transition-state theory on optB88-vdW//r²SCAN+rVV10 run on amorphous Al2O3 surface bearing 7.2 OH groups per nm², reaction AlMe3 → AlMe2* + Me* (AlMe3 = trimethylaluminium) at a full inhibitor layer of (dimethylamino)trimethylsilane (bound by SiMe3(NMe2) + H* → SiC3H9* + C2H7N; 2.7 per nm²), less one molecule per cell,, 1.11 nm² cell, gas at 10 Pa (remark: not checked against measurements; from a constrained structure, not a true saddle; one patch of a glass that a learned potential made; the product can fall back, so it assumes a further step that takes 1 s; the slab has a lower form; with estimated vibrations) finished: log10 of the net rate per site in s⁻¹, ignoring competing reactions (150 °C) = -22.7, log10 of the net rate per site in s⁻¹, ignoring competing reactions (250 °C) = -18.6, log10 of the net rate per site in s⁻¹, ignoring competing reactions (350 °C) = -16.0
r²SCAN+rVV10 run on rock salt AlN with Sc on 41.7% of the cation sites, stress-free, one quasi-random Al28Sc20N48 cell (remark: this method missed its lab check) finished: energy relative to the wurtzite phase = 81.0 meV per formula unit
LAK on r²SCAN geometries run on non-crystalline In-Ga oxide of metal composition In:Ga = 3:1, In atom (neighbours O at 2.08, 2.08, 2.14, 2.18 and 2.29 Å; nearest metal In at 3.11 Å; 3.27 Å from the defect) at an O vacancy holding one H (charge 0; as H on metal; the missing O was bonded to 4 In; nearest metals In at 1.9 Å, In at 2.0 Å, In at 2.4 Å, In at 3.8 Å and In at 3.8 Å) (remark: not checked against measurements; a learned potential made the glass; it may ionize in a larger cell; the isotropic part lacks core polarization; this form is never the stable one in HSE06) finished: isotropic ¹¹⁵In hyperfine coupling = 171 MHz, principal ¹¹⁵In hyperfine value (smallest in size) = 166 MHz, principal ¹¹⁵In hyperfine value (middle in size) = 166 MHz, principal ¹¹⁵In hyperfine value (largest in size) = 180 MHz
r²SCAN + T-matrix and Boltzmann transport run on ZB InP, O substituting for P, charge -1, no free-carrier scattering (remark: this method missed its lab check on dopants that give free carriers; the defect's scattering is probably a little low) finished: threshold defect concentration (lowering the lattice thermal conductivity at 300 K by 10%) = 4e+18 cm⁻³, threshold defect concentration (lowering the lattice thermal conductivity at 300 K by 50%) = 7e+19 cm⁻³